Ti₂FeNiBi₂ intermetallic [I4̄2d, no. 122] by r2SCAN meta-GGA → net magnetization 0.0 μB/atom